Calculated properties

Crystal  Space group  Case  Method  Remark  Result
As3La2PPd4  P-4m2, No. 115  neutral As antisite on the Pd site (site 2 of 3), cell size N_atoms = 40  r²SCAN  -  D(E) averaged from about 0.4 eV below to about 0.4 eV above EF 0.345 states/eV per atom
pyrite-type PdSe2  -  Nb replacing Pd, site fraction 1/8  GGA-PBEsol  -  D(E) averaged from about 0.4 eV below to about 0.4 eV above EF 0.606 states/eV per atom
Ba2Li3N4Nb(001) surface  C2/c, No. 15  film thickness 14.3 Å  r2SCAN+SOC  -  valence band maximum below the vacuum level 3.08 eV
CaO2  -  (001)-oriented film, ~14 Å thick, outermost Ca replaced by Sr  HLE16  -  electron affinity (EA) 1.81 eV
H6Rb3Rh(110) surface  Fm-3m, No. 225  film thickness 12.2 Å  r2SCAN+rVV10  -  theoretical min. direct gap 2.454 eV
CuRu4Ti5(110) surface  P4/m, No. 83  film thickness 14.4 Å  r²SCAN  -  D(E) averaged from about 0.2 eV below to about 0.2 eV above EF 0.689 states/eV per atom
AlCo2Mn(110) surface  Fm-3m, No. 225  film thickness 9.9 Å  LDA  doubtful: it includes the strain energy of another functional's geometry  E_surf 2.87 J/m^2
Br5PRb2  I4mm, No. 107  -  mBEEF  -  hole effective mass mh* harmonically averaged over directions 1.914 m0
TlSe-type InGaTe2  I4/mcm  -  r²SCAN  -  a-axis length 8.536 Å; lattice parameter c 6.785 Å
3R-CCl2Lu2  -  -  HSE06+D3  -  electron effective mass 0.51 m0
AuCl2Cs4H  P2/m, No. 10  Se replacing Cl (site 1 of 2), site fraction 1/8  HSE06  -  substitution energy 3.00 eV
ZrCuAl  P-6m2  (11-20) surface, 6.3 Å film  r2SCAN+SOC  -  E_surf 1.95 J/m^2